Formula  Space group  Case  Method  Average volume per atom [Å³/atom]
Cs2RbTlCl4  I4/mmm  +1% uniaxial strain along [001]  r2SCAN+D3(BJ)-ATM  38.6